Simulation summary

crystal; system; functional; remark; result
Sc(MeCp)3 adsorbed on hydroxylated α-Al2O3(0001), with 15.3 bridging OH per nm²; coverage 0.73 per nm², intact; r2SCAN+rVV10; partly dissociated, with a bond stretched by over 18%; "shortest non-bonded adsorbate H to surface O distance 2.24 Å; largest Sc-C bond length change, adsorbed minus free molecule 1.046 Å; largest-magnitude change in C-C bond length on adsorption (signed) 0.029 Å"
tBuCOOH adsorbed on β-Si3N4(0001) with 6.0 NH2 and 6.0 NH per nm²; coverage 0.67 per nm², intact; HSE06-D3//r2SCAN+rVV10; not checked against measurements; adsorption energy, defined as E(adsorbate/surface) − E(surface) − E(free adsorbate) -0.86 eV